Task: estimate the vdW-DF3-opt2 result for AuRhIr2Ba2B4 (#21).
Answer: mean atomic volume 17.5 Å³/atom